Simulation summary

compound	symmetry	theory	remark	hole effective mass (harmonic mean over directions) [m_e]
C₆H₄F₄Cl₂N₂	P-1	LDA	doubtful	2.358